First-principles data

* Sc2IrBiO8 (Cmmm), Bi_Sc×, 24-site supercell: DFT-r2SCAN (remark: not the ground state) mean outward shift of the defect site's first shell of neighbours 0.066 Å, largest shift of a host atom 0.119 Å
* AgIn6Au5Sn3 (P1), Sn_Au× (next to 1 Ag, 6 In and 1 Sn), 30-site supercell: DFT-r2SCAN mean outward shift of the defect site's first shell of neighbours 0.141 Å, largest shift of a host atom 0.234 Å